Computed values

When NiPd3Fe2Mn2 in F222 is calculated with r²SCAN (remark: doubtful: the cell and its end members may not have kept one structure), the mixing energy relative to Mn4Pd3Ni and Fe4Pd3Ni in the I4/mmm structure is 53.43 meV/atom. When Ni2Pd6Fe7Mn in C2 is calculated with r²SCAN (remark: doubtful: the cell and its end members may not have kept one structure), the mixing energy relative to Mn4Pd3Ni and Fe4Pd3Ni in the I4/mmm structure is 21.15 meV/atom.